DFT results

Task: estimate the a learned potential, on a structure that it relaxed and DFT didn't result for rhombohedral LaCuO3 (partner: Au(111)).
Answer: interfacial work of adhesion to (111)-oriented gold, with both relaxation and energies from an ML potential rather than DFT 1.37 J m-2, wetting ratio Wad/2γ with Au(111) (ML potential at its own optimized geometry, not DFT-optimized) 0.49 and ML-potential excess energy per unit area of the interface with Au(111) (relaxed with the same potential only, not with DFT) 1.28 J m-2